- bare Ru(0001) slab, MoO2Cl2 adsorbed on a full inhibitor layer of trimethoxy(propyl)silane (bound by Si(nPr)(OMe)3 → SiC6H15O3* + ½ H2; 1.9 per nm²), at a gas pressure of 10 Pa, in a 1.57 nm² simulation cell: transition-state theory on rev-vdW-DF2//r2SCAN+rVV10 (remark: not checked against measurements; it binds more strongly between the inhibitors; the adsorbed precursor is ionized, so this holds only at about one per cell; with estimated vibrations) log10 of the equilibrium fractional coverage of the molecular (non-dissociated) precursor state at 400 °C, ignoring its reactions -7.3
- amorphous SiO₂ film surface with an areal OH density of 4.1/nm², tricarbonyl(trimethylenemethane)ruthenium adsorbed on a full inhibitor layer of (tert-butyl)(dimethylamino)dimethylsilane (bound by SiMe2(tBu)(NMe2) + H* → SiC6H15* + C2H7N; 2.1 per nm²), less one molecule per cell,, at a gas pressure of 10 Pa, in a 1.45 nm² simulation cell: transition-state theory on optB88-vdW//r2SCAN+rVV10 (remark: not checked against measurements; one patch of a glass that a learned potential made; the slab has a lower form; with estimated vibrations) log10 of the equilibrium fractional coverage of the molecular (non-dissociated) precursor state at 250 °C, ignoring its reactions -6.0
- bare TiN(100), MoO2Br2 adsorbed on a full inhibitor layer of acetylacetone (enol) (bound by Hacac → C5H7O2* + ½ H2; 3.4 per nm²), 1.78 nm² cell, gas at 10 Pa: transition-state theory on r2SCAN+rVV10 (remark: not checked against measurements; its electronic state is in doubt; the adsorbed precursor is ionized, so this holds only at about one per cell; with estimated vibrations) log10 of the equilibrium fractional coverage of the molecular (non-dissociated) precursor state at 400 °C, ignoring its reactions -5.3
- bare W(110) slab, TaCl5 adsorbed on a full inhibitor layer of aniline (bound by aniline → C6H6N* + ½ H2; 2.0 per nm²), less one molecule per cell,, at a gas pressure of 10 Pa, in a 1.48 nm² simulation cell: transition-state theory on optB88-vdW//r2SCAN+rVV10 (remark: not checked against measurements; with estimated vibrations) log10 of the equilibrium fractional coverage of the molecular (non-dissociated) precursor state at 400 °C, ignoring its reactions 0.0